clean Si(001)-(2×1) surface, reaction PH3(g) → PH2* + H* (dissociative adsorption) at the two atoms of one dimer (bare Ge and bare Ge), 2.36 nm² cell | RPBE//r2SCAN+rVV10 (remark: not checked against measurements; the adsorbed state is at another site) | pre-reaction adsorption energy, negative when bound -0.70 eV
alpha-Al2O3, fluorine substitutional on oxygen neighboring the aluminum vacancy, charge 0, spin 1, about C1 symmetry, nucleus: Al with 6 O at 1.85 to 1.99 Å, 1.86 Å from the atom with the most spin | PBEsol on HSE06 geometries (remark: the isotropic part lacks core polarization) | isotropic hyperfine parameter a for ²⁷Al -8.23 MHz | axial part b of the aluminum-27 hyperfine interaction (A∥ = A_iso + 2b) 0.51 MHz